First-principles data

Compound; Space group; System; Method; Result; expt.
Ca₂CN₂H₂; #164; lattice fixed to that of Sr₂CN₂H₂; PET-OMat-S (machine-learned potential); bulk modulus 21 GPa; -
purple plague (gold dialuminide); -; -; r2SCAN; "lattice constant a 6.005 Å; density 7.697 g/cm³; mean distance to the nearest neighbour 2.600 Å; shortest distance from Al to its first shell of neighbours 2.600 Å; longest distance from Al to its first shell of neighbours 2.600 Å"; a = 5.997 Å (cF12), density = 7.71 g/cm³ (fcc, X-ray density from lattice constant)